Computed values

When the reaction Si-H + CH3OH → Si-OCH3 + H2 of one molecule with one Si-H bond in hydrogenated silicon nitride glass (SiN:H, H atomic fraction 20%) represented by Si44N62H26 (at one 1.47 Å bond picked for a low transition state, with the attacked Si bonded to 1 H and 3 N, and the leaving H to 1 Si) is calculated with r2SCAN+rVV10 (remark: the glass is a bond-switching model), the ΔZPE of the pre-reaction complex (vs. free molecule + bare glass) is 0.04 eV, the ΔE_ZPE at the TS (vs. free gas + empty glass) is -0.10 eV and the change in zero-point energy on reaction, from the free gas and the empty glass to the reacted glass and the free by-product is -0.18 eV.